{"formula": "single adatom of Rh at a step of type A (square microfacet) on Cu(111)", "xc": "DFT (PBEsol)", "remark": "the same calculation in r2SCAN+rVV10 missed its lab check on barriers; the adatom is metastable, as it's lower once it enters or rearranges the surface", "terrace migration energy for hopping, upper terrace [eV]": 0.098, "migration barrier along the step bottom, by hopping [eV]": 0.513, "activation energy for hopping down over the step edge, starting at the upper edge [eV]": 1.140, "Ehrlich–Schwoebel barrier for hopping (step-descent saddle energy minus terrace saddle energy) [eV]": 0.952, "Ea for step descent by exchange (initial state at the upper step edge) [eV]": 0.099, "ESB for descent by exchange (descent transition state relative to terrace transition state) [eV]": -0.089}
{"formula": "a single Ir adatom at a B step (with a triangular microfacet), with Mn in every second site of its edge, of Ir(111)", "xc": "DFT (PBEsol)", "remark": "the same calculation in r2SCAN+rVV10 missed its lab check on barriers; the adatom is metastable, as it's lower once it enters or rearranges the surface; the added element's arrangement is assumed", "terrace migration energy for hopping, upper terrace [eV]": 0.395, "migration barrier along the step bottom, by hopping [eV]": 0.782, "activation energy for hopping down over the step edge, starting at the upper edge [eV]": 0.723, "Ehrlich–Schwoebel barrier for hopping (step-descent saddle energy minus terrace saddle energy) [eV]": 0.059, "Ea for step descent by exchange (initial state at the upper step edge) [eV]": 0.195, "ESB for descent by exchange (descent transition state relative to terrace transition state) [eV]": -0.470}
{"formula": "Ru(0001) B step with a triangular microfacet, Bi at every third edge position and a single Ru adatom at it", "xc": "DFT (PBEsol)", "remark": "the same calculation in r2SCAN+rVV10 missed its lab check on barriers; the adatom is metastable, as it's lower once it enters or rearranges the surface; it may sink or react before it hops; functionals disagree on its spin; the added element's arrangement is assumed", "terrace migration energy for hopping, upper terrace [eV]": 0.900, "migration barrier along the step bottom, by hopping [eV]": 0.975, "activation energy for hopping down over the step edge, starting at the upper edge [eV]": 0.965, "Ehrlich–Schwoebel barrier for hopping (step-descent saddle energy minus terrace saddle energy) [eV]": 0.524, "Ea for step descent by exchange (initial state at the upper step edge) [eV]": 0.555, "ESB for descent by exchange (descent transition state relative to terrace transition state) [eV]": 0.114}
{"formula": "lone Ta adatom at a step of W(110) whose edge runs along a close-packed row", "xc": "RPBE", "remark": "the same calculation in r2SCAN+rVV10 missed its lab check on barriers", "terrace migration energy for hopping, upper terrace [eV]": 0.740, "migration barrier along the step bottom, by hopping [eV]": 0.752, "activation energy for hopping down over the step edge, starting at the upper edge [eV]": 1.961, "Ehrlich–Schwoebel barrier for hopping (step-descent saddle energy minus terrace saddle energy) [eV]": 1.674, "Ea for step descent by exchange (initial state at the upper step edge) [eV]": 1.330, "ESB for descent by exchange (descent transition state relative to terrace transition state) [eV]": 1.043}